{"compound": "MoNb4Si", "space_group": "Cmmm", "method": "hybrid DFT (HSE06)", "mean atomic volume [Å^3/atom]": 16.6}
{"compound": "ZnCuNiSc", "space_group": "F-43m", "method": "DFT-PBEsol", "θD^el [K]": 334.3}
{"compound": "Cd5HgSTe5", "space_group": "P3m1", "method": "DFT-PBEsol", "remark": "doubtful", "average κL at 300 K [W m-1 K-1]": 1.739, "κ_lat ⊥ c at 300 K [W m-1 K-1]": 1.910, "average lattice thermal conductivity of the isotopically pure crystal at 300 K [W m-1 K-1]": 1.752}
{"compound": "K2NaLiSe2", "space_group": "P-4m2", "method": "DFT-PBEsol", "maximum zone-centre phonon frequency ω_max of the modelled cell [1/cm]": 296.2}
{"compound": "Ni6ZrSi4", "space_group": "P-6m2", "method": "DFT-PBEsol", "lowest Γ-point phonon frequency excluding acoustic modes (imaginary reported as negative) [1/cm]": 108.9, "phonon contribution to the basal-plane electrical resistivity at 300 K [μΩ cm]": 55.69, "phonon-limited resistivity along the c axis at 300 K [μΩ cm]": 30.15, "λe-ph": 0.404, "electronic mean free path at T = 300 K [nm]": 4.818}
{"compound": "InCuMgTe2S", "space_group": "Cm", "method": "MACE-MPA-0 (machine-learned potential)", "ΔHf [eV per atom]": -0.56}
{"compound": "Ir3RuSc4", "space_group": "I4/mmm", "method": "PET-OMat-S (machine-learned potential)", "Hill shear modulus [GPa]": 76.45, "isotropic Young's modulus in the Voigt–Reuss–Hill (VRH) scheme [GPa]": 198.1, "C11 [GPa]": 260.9, "C12 [GPa]": 118.6, "C13 [GPa]": 103.8, "C33 [GPa]": 277.6}
{"compound": "Pd2Ag3", "space_group": "C2/m", "method": "DFT (r2SCAN)", "average DOS within approximately ±0.2 eV of the Fermi level [states/eV per atom]": 0.275}